Q: What does HSE06 hybrid DFT give for La$_{\mathrm{Hf}}$ in hafnium zirconate in Pc, no. 7 (polar orthorhombic phase, Hf and Zr in alternate (001) planes, charge 0, spin 1/2, about C1 symmetry, nucleus: Zr with 7 O at 2.03 to 2.27 Å, 2.27 Å from the atom with the most spin) (remark: a lower, rearranged state exists; the defect's images may have set the spin's place; the isotropic part is numerically unsure by about 3 MHz; the isotropic part lacks core polarization)?
A: The A(⁹¹Zr) principal value (smallest in magnitude) is 3.44 MHz, the A(⁹¹Zr) principal value (middle in magnitude) is 4.97 MHz and the A(⁹¹Zr) principal value (largest in magnitude) is 5.32 MHz.

Task: estimate the PBEsol ΔSCF on HSE06 geometries result for a Si atom (bonded to 3 O at 1.63 to 1.65 Å; 1.4 Å from the defect's centre; 3.6 Å into the amorphous SiO2 from the interface at the Ga face (0001) of GaN) at an O vacancy (charge 0; 3.6 Å into the amorphous SiO2 from the interface at the Ga face (0001) of GaN) in a stack of SiO$_2$/GaN system (polar GaN orientations) (remark: atoms' shifts narrowly missed their lab check; one small model of the interface; the frozen core made Si's shifts 12% too large in test molecules).
Answer: ΔE$_B$(Si 2p) referenced to the average line position inside the a-SiO$_2$ layer without the defect -0.82 eV, Si 2p binding energy shift due to initial-state effects, relative to the line averaged over the interior of the amorphous SiO$_2$ before the defect is introduced -0.03 eV and Si 2p final-state shift, referenced to the mean peak position in the interior of the pristine amorphous SiO$_2$ -0.79 eV

Task: estimate the r2SCAN+rVV10//rev-vdW-DF2 result for the surface dissociation step HCN* + * → CN* + H* on Al/Ir-terminated IrAl(110) (remark: not checked against measurements).
Answer: energy of reaction with all species adsorbed separately -0.39 eV

Task: estimate the r2SCAN on r2SCAN+rVV10 geometries result for a surface N atom (bonded to H and 2 Si; 0.3 Å below the adsorbate-free surface's top heavy atom) beside reacted EtOH (split into C2H5O (on Si) and H (on N)) on clean β-Si$_3$N$_4$(0001) slab (adsorption density 0.67 nm⁻²) (remark: the surface is metastable, as it has a lower form; other products may be lower).
Answer: N Bader charge (ground state) -1.96 e and net Bader charge of the core-ionized nitrogen atom, core-hole charge included -1.55 e

Task: estimate the RPBE//rev-vdW-DF2 result for Mo(NH$_2$)Br* + H* → Mo(NH$_2$)* + HBr* on the Mo/N-terminated β-Mo$_2$N(001) surface (remark: this method puts whole depositions too far uphill; the program warned about an electronic state).
Answer: energy of reaction with all species adsorbed separately 2.63 eV

Task: estimate the r2SCAN meta-GGA result for wurtzite GaN alloyed with Ca and Hf at 8.33% and 8.33% of the cation sites, respectively (cell and ions relaxed to zero stress, one Ga$_{40}$Ca$_4$Hf$_4$N$_{48}$ SQS cell, single ferroelectric domain) (remark: not checked against measurements).
Answer: piezoelectric coefficient e$_{33}$ 1.06 C m⁻², piezoelectric coefficient e$_{31}$ -0.43 C m⁻², piezoelectric coefficient e$_{15}$ -0.29 C m⁻² and e31,f -0.81 C m⁻²

Task: estimate the RPBE//rev-vdW-DF2 result for the H-elimination step cyclo[C(CHCH$_2$)CH(O)CHCHCHCH]* → cyclo[C(CHCH)CH(O)CHCHCHCH]* + H* on an Ru(10-15) slab.
Answer: forward barrier E$_a$,fwd, referenced to the adsorbed reactant 1.15 eV

Task: estimate the r2SCAN+rVV10+SOC result for free-standing GaSe monolayer with Bi at the Ga site (remark: such values missed their lab check).
Answer: (2+/+) charge transition level above the VBM -0.27 eV, (2+/+) charge transition level below the CBM 2.84 eV, absolute (+2/+1) transition level (vacuum level = 0) -6.33 eV, (+/0) charge transition level above the VBM 0.43 eV, (+/0) charge transition level below the CBM 2.14 eV and absolute (+1/0) transition level (vacuum level = 0) -5.63 eV

Task: estimate the LAK on r2SCAN geometries result for an H atom (neighbours Ga at 1.65 Å (which has 3 O), In at 2.02 Å (5 O); nearest O at 2.58 and 2.66 Å) at an O vacancy holding one H (charge +1; as H on metal; the missing O was bonded to 2 In and 1 Ga; nearest metals Ga at 1.9 Å, In at 2.0 Å, In at 2.4 Å, Ga at 3.3 Å and Zn at 3.4 Å) in a-InGaZnO$_4$ (cooling rate 3 K/ps) (remark: such values missed their lab check, which had only other elements; a learned potential made the glass).
Answer: nuclear quadrupole coupling constant C_Q of ²H 0.067 MHz and quadrupolar asymmetry parameter η$_Q$ 0.34

Task: estimate the ωB97M-V/C-PCM//B3LYP-D4 result for Ge–N bond cleavage in Ge(OH)$_3$-NH$_2$ (a cluster model of an oxidized germanium nitride surface) by HCl in aqueous solution (3 additional explicit water molecules, 1 M preassociated etchant, associative pathway) (remark: this method missed its lab check).
Answer: G$_{rel}$ of the reactant complex (RC) at 25 °C, with the infinitely separated reactants set to zero -30.8 kJ/mol, ΔG$_{TS1}$ relative to the sum of the isolated reactants (Ge–Cl bond making, T = 25 °C) -27.5 kJ/mol, free energy of the adduct intermediate relative to the isolated reactants at 25 °C -47.3 kJ/mol, ΔG of TS2 vs. separated reactants (Ge–N cleavage, 25 °C) -12.4 kJ/mol and ΔG(separated reactants → product complex) at 25 °C -58.7 kJ/mol

Q: What does PBE0-D3(BJ) give for gaseous Hf(NMe2)4(CO)?
A: The shortest center-to-ligand Hf-N distance is 2.045 Å, the longest Hf-N bond length, centre to ligand is 2.059 Å, the Hf-C bond distance, center to ligand is 2.548 Å, the IAO charge on the central Hf is 1.30 e and the Bader charge of the central Hf atom is 2.46 e.

Task: estimate the r2SCAN+rVV10 on rescaled rev-vdW-DF2 geometries result for the (111) face of copper with one platinum atom incorporated substitutionally in its first atomic layer (remark: the same calculation in rev-vdW-DF2 missed its lab check on pure metals).
Answer: ΔE$_{sub}$ (Pt from Pt(s), Cu to Cu(s)) -0.77 eV and solute segregation energy (zero at the corresponding site 4.1 Å deep, negative where this site is more stable) -0.11 eV

Task: estimate the ωB97M-V//ωB97X-D3(BJ) result for gaseous W(CO)2(N2) (name: dicarbonyl(dinitrogen)tungsten) (remark: not checked against measurements; unsure, as CCSD(T) disagrees).
Answer: adiabatic ionization energy (AIE) 7.19 eV

Task: estimate the r2SCAN+rVV10 result for the reaction InCl2* + F* + SiCl4(g) → InCl3* + SiFCl3(g) at a top In atom (originally bonded to 3 O and 3 F) on fluorinated bixbyite In2O3(111), with 3.4 F per nm² (1.78 nm² cell) (remark: not checked against measurements; a state may be metastable).
Answer: reaction energy of the ligand uptake step -0.82 eV

Task: estimate the HSE06 ΔSCF result for an O atom (bonded to 1 Al at 1.84 Å and 2 In at 2.09 to 2.17 Å; 1.9 Å into the amorphous InGa3Zn2O8 from the interface) in a stack of bilayer of a-Al$_2$O$_3$ on top of a-InGa$_3$Zn$_2$O$_8$ (remark: atoms' shifts narrowly missed their lab check; one small model of the interface).
Answer: O 1s core-level shift with respect to the mean binding energy in the a-InGa$_3$Zn$_2$O$_8$ interior -0.82 eV

Q: What does r2SCAN-D4//ωB97X-D3(BJ) give for the gas-phase dissociative ionization e⁻ + AlMe2(NEtMe) → AlMe2 + NEtMe⁺ (rearranged) + 2 e⁻ (remark: not checked against measurements)?
A: The reaction threshold energy from thermochemistry at 0 K is 9.11 eV.

Task: estimate the r2SCAN-D4/SMD//B3LYP-D4 result for the aqueous cleavage of the Si-N bond of Si(OH)2-NH in the ring Si(OH)2NH(SiH2NH) (a cluster model of silicon nitride) by HF with H3O⁺ (3 additional explicit water molecules, 1 M preassociated etchant, associative pathway) (remark: this method missed its lab check; in ωB97M-V/SMD it lies below a neighboring minimum, so is no barrier from that side).
Answer: Gibbs free energy of the first transition state (Si-F bond formation and 2 H transfers) relative to the separated reactants at 25 °C -9.4 kJ/mol

Task: estimate the DD-r2SCAN result for the (Ti$_{\mathrm{Hf}}$ + F$_{\mathrm{i}}$) complex in monoclinic hafnium dioxide (most favourable atomic arrangement for each defect charge) (remark: the pair may not be bound; the supercell may bias an open shell's anisotropy; not checked against measurements).
Answer: ∂E^f/∂ε$_{biax}$, (001) plane, tensile ε > 0, q = -3, E$_F$ = VBM -84 meV/% and strain sensitivity of the charged-state formation energy at the VBM, q = -3, uniaxial tensile stress along [100], signed per unit tensile strain -136 meV/%

Q: What does HSE06 ΔSCF give for a Si atom (bonded to 4 C at 1.83 to 1.88 Å; 2.6 Å from the defect's centre; 5.1 Å into the 4H-SiC from the interface) at interstitial C (charge +1; spin moment 1 μB; 7.3 Å into the 4H-SiC from the interface) in a stack of SiO2 on 4H-SiC(11-20) (remark: atoms' shifts narrowly missed their lab check; one small model of the interface; the mean of any spin-split line; the frozen core made Si's shifts 12% too large in test molecules)?
A: The Si 2p core-level shift (CLS) referenced to the same atom in the defect-free cell is 0.45 eV.

Task: estimate the r2SCAN meta-GGA result for Gd,Ce-codoped polar orthorhombic (Pca2_1) Hf$_{0.5}$Zr$_{0.5}$O$_2$ with Gd on 6.25% and Ce on 3.12% of the cation sites and compensating vacancies on 1.56% of the O sites (fully relaxed, one Zr$_{15}$Hf$_{14}$Gd$_2$CeO$_{63}$ special quasirandom structure (SQS), single-domain, x_1 along the long axis and x_3 along P, with P referenced to fluorite) (remark: not checked against measurements).
Answer: stiffness matrix element C44 82 GPa, stiffness matrix element C55 74 GPa and stiffness matrix element C66 108 GPa

Task: estimate the HSE06 (partly with r2SCAN force constants) + T-matrix and Boltzmann transport result for interstitial F in BN in F-43m (charge -1, no free-carrier scattering, 1e20 defects/cm³) (remark: the same calculation in r2SCAN missed its lab check on dopants that give free carriers; the defect's scattering is probably a little low).
Answer: loss of lattice thermal conductivity (LTC) at 300 K 58 % and excess thermal resistivity at 300 K 1.5 m K/kW

Task: estimate the transition-state theory on rev-vdW-DF2//r2SCAN+rVV10 result for the reaction [C4H11O3P]* + Ru(tmm)(CO)3 → [C4H11O3P]Ru(tmm)(CO)2* + CO (Ru(tmm)(CO)3 = tricarbonyl(trimethylenemethane)ruthenium) at a full inhibitor layer of butylphosphonic acid (bound by BuPO3H2 + OH* → PC4H10O3* + H2O; 4.5 per nm²) on hydroxylated monoclinic ZrO2(-111), with 4.5 bridging OH per nm² (1.33 nm² cell, gas at 10 Pa) (remark: not checked against measurements; the reference layer relaxed to a lower form; the separated products may be too high; with estimated vibrations).
Answer: Arrhenius activation energy for desorption of the gaseous product at 250 °C 0.41 eV and log10(k$_{des}$/s⁻¹) of the gaseous product at 250 °C 8.2

Q: What does r2SCAN+rVV10//rev-vdW-DF2 give for CH$_3$CCH* → CH$_3$CC* + H* on the Al-terminated Al$_3$Ta(110) surface (remark: not checked against measurements)?
A: The energy of reaction with all species adsorbed separately is 0.64 eV.

Task: estimate the PBEsol + dilute-defect thermodynamics result for calcium monosilicide in Cmcm, no. 63 (off-stoichiometric, +0.2 at.% Si) (remark: the same calculation in r2SCAN missed its lab check on diffusion in compounds).
Answer: Q$_{eff}$ (E$_f$ + E$_m$) for diffusion via Ca vacancies, ∥ a, 300 °C 1.84 eV and Q$_{eff}$ (E$_f$ + E$_m$) for diffusion via Ca interstitials, ∥ a, 300 °C 5.26 eV